First-principles data

At the r2SCAN level, a (100)-oriented surface of Pt-Ag compound Pt4Ag in #87 (9.4 Å film) shows a γ_surf of 2.0 J/m2.